DFT (r2SCAN) gives W on Zr's site in a stack of orthorhombic Hf0.5Zr0.5O2 between W(001) electrodes with 6.0 more O per nm² (2.6 Å from the electrode's outer plane at interface 1, at a site bonded to 7 O, 7.5×10¹³ per cm²) (remark: one site in one model; only its sign was checked against measurements) a shift of the electron barrier (positive if the effective work function rises) of -0.04 eV. hybrid DFT (HSE06) gives an O vacancy in a stack of amorphous Al2O3 between TaN(001) electrodes with 4.8 more O per nm² (3.7 Å from the electrode's outer plane at interface 2, in the amorphous Al2O3, at a site bonded to 3 Al, 8.0×10¹³ per cm²) (remark: one site in one model; includes a wider rearrangement of the stack; another form of the defect shifts it differently; only its sign was checked against measurements) a shift of the electron barrier (positive if the effective work function rises) of -0.46 eV. hybrid DFT (HSE06) gives substitutional Ti_Si in the a-SiO₂-based stack between TiN(001) electrodes, O excess 1.7 nm⁻² (2.1 Å from the electrode's outer plane at interface 1, at a site bonded to 1 N + 3 O, 8.6×10¹³ per cm²) (remark: one site in one model; only its sign was checked against measurements) a shift of the electron barrier (positive if the effective work function rises) of 0.24 eV. DFT (r2SCAN) gives a V_N in an a-ZrO₂ stack with TiN(001) electrodes on both sides and 5.2 excess O/nm² (in the electrode's outer plane at interface 1, at a site bonded to 5 Ti, 8.6×10¹³ per cm²) (remark: one site in one model; the defect moves or rebonds away from this site; includes another atom's leaving its site; includes a wider rearrangement of the stack; only its sign was checked against measurements) a shift of the electron barrier (positive if the effective work function rises) of -0.19 eV. hybrid DFT (HSE06) gives oxygen vacancy in TaN(001)/a-HfO₂/TaN(001) stack (+4.8 O/nm²) (4.1 Å from the electrode's outer plane at interface 1, in the amorphous HfO2, at a site bonded to 3 Hf, 8.0×10¹³ per cm²) (remark: one site in one model; includes a wider rearrangement of the stack; only its sign was checked against measurements) a shift of the electron barrier (positive if the effective work function rises) of -0.31 eV. hybrid DFT (HSE06) predicts that interstitial N in a stack of amorphous HfO₂ between TiN(111) electrodes with 5.2 extra O per nm² (1.6 Å from the electrode's outer plane at interface 1, 8.6×10¹³ per cm²) (remark: one site in one model; the defect moves or rebonds away from this site; includes a wider rearrangement of the stack; run without spin; only its sign was checked against measurements) has a shift of the electron barrier (positive if the effective work function rises) of -0.12 eV. DFT (r2SCAN) gives interstitial F in a stack of orthorhombic Hf0.5Zr0.5O2 between TiN(111) electrodes (1.1 Å from the electrode's outer plane at interface 1, 6.3×10¹³ per cm²) (remark: one site in one model; the oxide holds a little charge at the Fermi level; only its sign was checked against measurements) a shift of the electron barrier (positive if the effective work function rises) of -0.01 eV. hybrid DFT (HSE06) predicts that an O vacancy in a Ti₃AlC(001)/monoclinic HfO₂(001)/Ti₃AlC(001) stack (2.0 Å from the electrode's outer plane at interface 2, at a site bonded to 1 Al + 2 Hf, 7.5×10¹³ per cm²) (remark: one site in one model; includes a false magnetism of the electrode; only its sign was checked against measurements) has a shift of the electron barrier (positive if the effective work function rises) of 0.10 eV.